[r2SCAN+rVV10] MnLuNO (P4/mmm, No. 123) (remark: not the ground state): ΔHf = -2.1 eV/atom